PET-MAD-S 1.6 (machine-learned potential) gives V$_{4}$AlInC$_{2}$ [P$\bar{6}$m2] (1 + 1 superlattice) a Debye temperature derived from elastic moduli of 594.0 K.
r2SCAN predicts that La$_{2}$FeRuGe$_{2}$ [P2$_{1}$/m] (2 + 2 superlattice) has a Debye temperature derived from elastic moduli of 262.0 K.
SevenNet-0 (machine-learned potential) gives Y$_{2}$Co$_{4}$SiGe [Amm2] (1 + 1 superlattice) a Debye temperature derived from elastic moduli of 357.8 K.
PBEsol gives Sc$_{2}$Ir$_{4}$SnGe [P4/mmm] (1 + 1 superlattice) a Debye temperature derived from elastic moduli of 346.2 K.
PET-OMat-S (machine-learned potential) gives CaLaCu$_{2}$Si$_{2}$Ge$_{2}$ [Amm2] (1 + 1 superlattice) a Debye temperature derived from elastic moduli of 328.3 K.
r2SCAN gives PdPtB [P2/m] (2 + 2 superlattice) a Debye temperature derived from elastic moduli of 275.6 K.
MACE-MPA-0 (machine-learned potential) gives Co$_{4}$Pd [Immm] a Debye temperature derived from elastic moduli of 448.9 K.
GFN1-xTB (tight binding) gives ordered AlAs$_{0.5}$P$_{0.5}$ [P$\bar{6}$m2] (1 + 1 superlattice) a Debye temperature derived from elastic moduli of 354.8 K.